- amorphous GeSe2, reaction Se-Se + H2 → Se-H + H-Se of one molecule with one Se-Se bond, at one 2.41 Å bond picked for a low transition state, with the attacked Se bonded to 1 Ge and 1 Se, and the leaving Se to 1 Se and 1 Ge at an angle of 96° to the bond, with the molecule beside it, before it reacts: r2SCAN+rVV10 (remark: a learned potential made the glass) distance from the attacked Se to the leaving Se 2.41 Å, distance from the attacked Se to the molecule's attacking H 2.71 Å, distance from the molecule's attacking H to the transferred H 0.74 Å, distance from the leaving Se to the transferred H 3.17 Å
- amorphous phase of As2Se3, reaction Se-Se + H2 → Se-H + H-Se of one molecule with one Se-Se bond, at one 2.37 Å bond picked as typical, with the attacked Se bonded to 1 Se and 1 As, and the leaving Se to 1 Se and 1 As at an angle of 101° to the bond, in the product: r2SCAN+rVV10 (remark: a learned potential made the glass) distance from the attacked Se to the leaving Se 3.65 Å, distance from the attacked Se to the molecule's attacking H 1.48 Å, distance from the molecule's attacking H to the transferred H 3.09 Å, distance from the leaving Se to the transferred H 1.49 Å